| compound | symmetry | system | functional | remark | result |
|---|---|---|---|---|---|
| strontium bismuth hydride Sr2BiH2 | I4/mmm | - | optB86b-vdW+SOC | - | DOS near E_F (about ±0.4 eV) 0.157 states/eV per atom |
| TiIr4 intermetallic | I4/m | - | AM05 | - | DOS near E_F (about ±0.4 eV) 0.717 states/eV per atom |
| Fe3GaZn2 intermetallic | P6/mmm | - | LDA | not the ground state | DOS near E_F (about ±0.4 eV) 1.130 states/eV per atom; largest on-site spin moment 1.981 μB |
| Zr3Ta2Al | Cmmm | - | AM05 | - | DOS near E_F (about ±0.4 eV) 1.123 states/eV per atom |
| La4Pt2Zn3Ag3 | Fmm2 | - | r²SCAN+D3(BJ)-ATM | - | DOS near E_F (about ±0.4 eV) 0.656 states/eV per atom |
| hafnium niobium nitride HfNbN2 | P-6m2 | 1 + 1 superlattice | r2SCAN | - | DOS near E_F (about ±0.4 eV) 0.346 states/eV per atom; orientationally averaged unscreened plasma frequency 4.274 eV; in-plane Drude plasma frequency 3.575 eV; Drude plasma energy ħω_p along the c axis 5.407 eV; directionally averaged resistivity–mean free path product 13.60 10⁻¹⁶ Ω m²; in-plane ρλ product 18.91 10⁻¹⁶ Ω m² |
| RbFrSeS3 | Cm | - | HSE06 | - | DOS near E_F (about ±0.4 eV) 0.295 states/eV per atom |
| MgMnPt2 intermetallic | Pmmm | at 1.5 GPa | PBEsol | - | DOS near E_F (about ±0.4 eV) 0.396 states/eV per atom; ω_max(Γ) of the simulation cell 315.6 cm^-1; largest on-site spin moment 3.840 μB |
| NbRh2Al3 | P4/mmm | - | r²SCAN+rVV10+SOC | - | DOS near E_F (about ±0.4 eV) 0.352 states/eV per atom |
| platinum palladium sulfide PtPdS4 | P2_1/c | on the lattice of PtPdSe4 | TM | - | DOS near E_F (about ±0.4 eV) 0.148 states/eV per atom |
| Al3In3As3N2Sb | Cm | - | PBEsol | - | DOS near E_F (about ±0.4 eV) 0.092 states/eV per atom |
| WAlSe2S2 | Cmmm | - | PBEsol | - | DOS near E_F (about ±0.4 eV) 0.555 states/eV per atom; ω_max(Γ) of the simulation cell 425.8 cm^-1 |